Calculated properties

ordered Rb2.5Na0.5P (P-6m2) was studied in LAK, where its volume equals 37 Å³ per atom.